DFT results

Formula  Space group  Case  Method  Remark  Result
Ti-Al compound Ti3Al7  #2  In incorporated on the Al sublattice (site 3 of 4), 1/21 substitution  HSEsol  -  density of states within about 0.4 eV of the Fermi energy 0.344 states/eV per atom
IrPt2Al3  I4/mmm  neutral Al vacancy (next to 4 Al, 4 Ir and 4 Pt), 24-atom cell  DFT-HSE06  doubtful  density of states within about 0.4 eV of the Fermi energy 0.185 states/eV per atom
InGaPSb  #156  Si incorporated on the P sublattice, 25% Si doping  rSCAN  -  density of states within about 0.4 eV of the Fermi energy 0.153 states/eV per atom
Cu2GeS3  Imm2  Pb substituting for Cu, 1 in 10  DFT-PBEsol  -  density of states within about 0.4 eV of the Fermi energy 0.180 states/eV per atom
hexagonal TaSi2  -  -  SG4  -  density of states within about 0.4 eV of the Fermi energy 0.301 states/eV per atom
BaHf3N4  P63/mmc  Cl substituting for N (3-fold site), 1 in 24  HSEsol  -  density of states within about 0.4 eV of the Fermi energy 0.232 states/eV per atom
niobium tungsten sulfide (Nb3WS8)  #8  -  rev-vdW-DF2  -  density of states within about 0.4 eV of the Fermi energy 0.564 states/eV per atom
Cr4SbSe8  #166  Cl incorporated on the Se sublattice (3-fold site), 1/16 substitution  DFT (LDA)  -  density of states within about 0.4 eV of the Fermi energy 0.368 states/eV per atom; spin polarisation of the electronic states near the Fermi level 90.66 %; total spin magnetic moment of the cell 23.06 Bohr magnetons; largest atomic spin magnetic moment 3.428 Bohr magnetons
Ti-Ta-Al compound TiTaAl4  #119  Sn incorporated on the Al sublattice (next to 8 Al and 4 Ti), 1/16 substitution  HSE12s  -  density of states within about 0.4 eV of the Fermi energy 0.408 states/eV per atom
D022 VAl3  -  Pd incorporated on the vanadium sublattice, 1/9 substitution  DFT-PBEsol  -  density of states within about 0.4 eV of the Fermi energy 0.337 states/eV per atom
platinum niobium telluride (PtNb2Te6)  #12  Mo incorporated on the Nb sublattice, 1/10 substitution  DFT-HSE06  -  density of states within about 0.4 eV of the Fermi energy 0.196 states/eV per atom
Rh-Pd compound RhPd3  #221  -  r2SCAN+SOC  -  density of states within about 0.4 eV of the Fermi energy 1.582 states/eV per atom